DFT results

formula, theory, remark, 0 K thermochemical threshold energy [eV]
gas-phase dissociative electron attachment e⁻ + AuMe(CO) → Au(CO) + CH3⁻, B2GP-PLYP-D3(BJ)//ωB97X-D3(BJ), not checked against measurements, 3.54
gas-phase dissociative ionization e⁻ + AsH2(vinyl) → AsH(vinyl) + H⁺ + 2 e⁻, r2SCAN-D4//ωB97X-D3(BJ), not checked against measurements, 16.43